MVS run on CaAgAsS4 in I-4 finished: mean electron mass = 1.83 m_e
HSE06 run on MnCo2Pt9 in P4/mmm finished: calculated band gap = 0.0 eV
MACE-MPA-0 (machine-learned potential) run on FeO6Pb2Ta in I4/m (remark: not the ground state) finished: lowest optical phonon at the zone centre (negative if imaginary) = -58.46 cm⁻¹
GFN1-xTB (tight binding) run on Mo3S6Se2W in Imm2, at 1 GPa (remark: doubtful: it relaxed to a cell whose proportions differ from the given one's by over 8%) finished: calculated smallest direct gap = 0.908 eV